ordered Hf₀.₅Ti₀.₅C (#123); optB88-vdW; bulk modulus 239 GPa
Rb₃Sr (#221); DFT (r2SCAN); bulk modulus 4 GPa